{"formula": "ZnV2N4", "sg": "Fd-3m", "xc": "r2SCAN", "formation energy [eV per atom]": -0.62}
{"formula": "Rb2CuAgZn2Se4", "sg": "C2/m", "case": "-0.8% uniaxial strain along [100]", "xc": "SCAN+rVV10", "theoretical smallest direct gap [eV]": 2.026}
{"formula": "Zn3S2Se", "sg": "Cmc21", "xc": "r2SCAN", "theoretical bandgap [eV]": 2.48}
{"formula": "Ni2GeO6", "sg": "C2/m", "xc": "PBEsol", "remark": "doubtful: it includes the strain energy of another functional's geometry", "formation energy [eV per atom]": -1.02}
{"formula": "Ba2Sr2Ag4SbAs3", "sg": "Cm", "xc": "PBEsol", "remark": "doubtful: it relaxed to a cell whose proportions differ from the given one's by over 8%", "formation energy [eV per atom]": -0.79}
{"formula": "Li2O", "sg": "Pnma", "case": "-0.8% uniaxial strain along [100]", "xc": "HSE06+BSE", "binding energy E_bind of the lowest momentum-direct exciton [eV]": 0.923, "excitation energy of the lowest-lying bright excitonic state [eV]": 6.628, "refractive index at λ = 589 nm from the Bethe–Salpeter equation": 1.794, "measured": "unstrained Li2O (Fm-3m): refractive index 1.644 (at 589.3 nm, 293 K)"}
{"formula": "MgCN2", "sg": "Pnma", "case": "at 6 GPa", "xc": "DD-RSH-CAM", "theoretical bandgap [eV]": 7.22}
{"formula": "Pt2IrAg", "sg": "Pmmm", "xc": "optB88-vdW", "theoretical bandgap [eV]": 0.00}
{"formula": "MgZn3Se2Te2", "sg": "Amm2", "xc": "PBEsol", "polycrystalline transverse sound velocity [km s⁻¹]": 2.061, "Debye temperature from elastic constants [K]": 231.4}
{"formula": "ScPt2Zn3", "sg": "P6/mmm", "xc": "r2SCAN", "c-axis resistivity–mean free path product [10⁻¹⁶ Ω m²]": 6.594}
{"formula": "W2Ru3Ag3", "sg": "Amm2", "xc": "PET-OMAD-S (machine-learned potential)", "formation energy [eV per atom]": 0.41}
{"formula": "SrZnP", "sg": "C2/m", "case": "on the lattice of CaZnP", "xc": "r2SCAN", "theoretical bandgap [eV]": 0.88}
{"formula": "LaLuCo2Si2", "sg": "Imma", "case": "+1.2% uniaxial strain along [100]", "xc": "r2SCAN", "lowest ω_opt(Γ) (< 0 if imaginary) [1/cm]": 91.52}
{"formula": "SrZrP2O8", "sg": "C2/m", "xc": "MACE-MPA-0 (machine-learned potential)", "remark": "without LO-TO splitting", "ω_max(Γ) [1/cm]": 1141}
{"formula": "NbPtCu4", "sg": "F-43m", "xc": "r2SCAN+SOC", "DOS within ~0.2 eV of EF [states/eV per atom]": 0.573}
{"formula": "Zr2AuCu", "sg": "I4/mmm", "xc": "SCAN+rVV10", "DOS within ~0.2 eV of EF [states/eV per atom]": 0.955, "Fermi-surface average of vF [10⁵ m/s]": 4.929}